Computed values

formula & symmetry & system & functional & remark & result \\
\hline
rhombohedral Co₃Ni₂Si₁₀ & R3̄m & [11̄00] axis strained uniaxially by -1% & r2SCAN+rVV10 & - & D(E) averaged from about 0.4 eV below to about 0.4 eV above EF 0.210 states/eV per atom \\
orthorhombic NbWHf₂O₈ & Immm & - & r²SCAN & - & D(E) averaged from about 0.4 eV below to about 0.4 eV above EF 0.497 states/eV per atom \\
MnFeNi2 & Pmm2 & -3.6% uniaxial strain along [100], other dimensions held & SCAN & doubtful: the result may owe much to the strain of another method's geometry & D(E) averaged from about 0.4 eV below to about 0.4 eV above EF 0.822 states/eV per atom; spin polarization near the Fermi level -11.76 %; largest local magnetic moment (spin contribution) 2.892 μ_B \\
monoclinic Au₂CuSn₃ & C2/m & -1.2% equibiaxial strain in (100) & r²SCAN & - & D(E) averaged from about 0.4 eV below to about 0.4 eV above EF 0.348 states/eV per atom; energy relative to the unstrained structure 2.904 meV/atom; average in-plane normal stress (+ tensile, − compressive) -1.677 GPa \\
WMo3N4 & P63mc & +1% biaxial strain in the (0001) plane & GGA-PBEsol & - & D(E) averaged from about 0.4 eV below to about 0.4 eV above EF 0.393 states/eV per atom; energy relative to the unstrained structure 4.003 meV/atom; average in-plane normal stress (+ tensile, − compressive) 6.090 GPa \\
orthorhombic ZrMoTe₄ & Pmn2₁ & - & LDA & - & D(E) averaged from about 0.4 eV below to about 0.4 eV above EF 0.553 states/eV per atom \\
monoclinic Au₃Pd₅Sn₈ & Pm & at the lattice parameters of Au₃Cu₅Sn₈ & LDA+SOC & - & D(E) averaged from about 0.4 eV below to about 0.4 eV above EF 0.418 states/eV per atom \\
rhombohedral Pt₆TeSe₅ & R32 & - & GGA-PBE & - & D(E) averaged from about 0.4 eV below to about 0.4 eV above EF 0.531 states/eV per atom \\
rhombohedral Ga₅AlP₃Sb₃ & R3 & - & r²SCAN & - & D(E) averaged from about 0.4 eV below to about 0.4 eV above EF 0.039 states/eV per atom \\
trigonal Hf₃TaSe₇Te & P3m1 & - & GGA-PBE & - & D(E) averaged from about 0.4 eV below to about 0.4 eV above EF 0.278 states/eV per atom \\
HfMoCN & Pm & +1.5% biaxial strain in the (001) plane & GGA-PBEsol & - & D(E) averaged from about 0.4 eV below to about 0.4 eV above EF 0.352 states/eV per atom; energy relative to the unstrained structure 7.804 meV/atom; average in-plane normal stress (+ tensile, − compressive) 7.104 GPa \\
VMoN2 & P3m1 & P3m1 order with 19% unlike pairs & GGA-PBEsol & - & D(E) averaged from about 0.4 eV below to about 0.4 eV above EF 0.370 states/eV per atom; energy relative to the P3m1 ordering with 12% unlike pairs -8.793 meV/atom \\